{"formula": "ZrAuGa", "sg": "P63mc, No. 186", "xc": "r2SCAN meta-GGA", "volume per atom [A^3/atom]": 18.6}